DFT results

We ran HSE06 + transition-state theory with r²SCAN prefactors on low-density a-InGaZnO4 (5.24 g/cm³) with interstitial H (168-atom supercell, sample 8) (remark: a learned potential made the glass; the activation energy is too high, to judge by measurements) and found that its activation energy for defect diffusion (charge +1, 100–400 °C) is 1.52 eV and its log10 of the diffusion pre-exponential factor D0 in cm²/s, charge state +1, 100 to 400 °C is -1.9.